First-principles data

mercury titanate (HgTiO3) in R-3 by HSE06 => theoretical density 8.009 g/cm3, average nearest-neighbor distance ⟨dNN⟩ 1.960 Å, a 5.281 Å, c lattice constant 15.27 Å, average distance from Hg to its 6 nearest neighbors 2.407 Å